First-principles data

Task: estimate the r²SCAN result for Cs₂F₄OSe in Cmcm, No. 63.
Answer: hole mass (along c) 13 m_e and hole mass (along a) 15 m_e

Q: What does r2SCAN+U give for CrMn₅O₈ in C2/m, No. 12?
A: The hole mass (along b) is 2.9 m_e, the hole mass (at 11° from [10−1]) is 8.8 m_e and the hole mass (at 26° from [101]) is 20 m_e.

Task: estimate the r²SCAN result for LuAl3(BO3)4 in R32.
Answer: hole mass (in the ab plane) 24 m_e

Q: What does r²SCAN give for Mg₃N₄SrTi in I4₁/a, No. 88?
A: The hole mass (in the ab plane) is 2.3 m_e and the hole mass (along c) is 3.2 m_e.

Task: estimate the r2SCAN+U result for Ba4Fe2WMoO12 in C2.
Answer: hole mass (along c) 9.2 m_e and hole mass (along b) 20 m_e

Task: estimate the r2SCAN+U+rVV10 result for Cl₂FeHg in C2/m, No. 12.
Answer: hole mass (along b) 0.41 m_e and hole mass (along a) 0.63 m_e

Task: estimate the r²SCAN result for Ca₂Cu₂GaLaO₇ in P1, No. 1.
Answer: hole mass (along b) 0.30 m_e and hole mass (along a) 0.54 m_e

Task: estimate the r²SCAN result for CdKNaO₂ in C2/m, No. 12.
Answer: hole mass (along b) 1.0 m_e and hole mass (at 17° from [101]) 14 m_e

Q: What does r²SCAN give for GaNa₃P₂ in Ibam, No. 72?
A: The hole mass (along c) is 0.57 m_e, the hole mass (along b) is 1.8 m_e and the hole mass (along a) is 3.7 m_e.

Task: estimate the r²SCAN result for Li3ZrV2S6 in C2/m.
Answer: hole mass (at 18° from a) 1.8 m_e, hole mass (along b) 3.1 m_e and hole mass (at 18° from the normal to the ab plane) 3.9 m_e

Task: estimate the r2SCAN+U result for Mn₂O₅P in Pnnm, No. 58.
Answer: hole mass (along a) 1.2 m_e and hole mass (along c) 4.9 m_e

Q: What does r²SCAN give for Ac4O4Se3 in Amm2?
A: The hole mass (along a) is 0.19 m_e, the hole mass (along b) is 11 m_e and the hole mass (along c) is 24 m_e.